lanthanum tantalate in Cmc2$_{1}$, conduction-band electrons by r2SCAN with spin–orbit coupling -> thermoelectric power at 600 K and a carrier density of 1e+18 cm⁻³ -700 uV/K, thermoelectric power at 600 K and a carrier density of 1e+19 cm⁻³ -502 uV/K, thermoelectric power at 600 K and a carrier density of 1e+20 cm⁻³ -310 uV/K, thermoelectric power at 600 K and a carrier density of 1e+21 cm⁻³ -143 uV/K
beryllium indium sulfide (BeIn$_{2}$S$_{4}$) in I$\bar{4}$2m, calculated at 300 K by r2SCAN -> κ$_{L}$,a 11 W/m-K, lattice thermal conductivity along the b axis 11 W/m-K, c-axis lattice thermal conductivity 11 W/m-K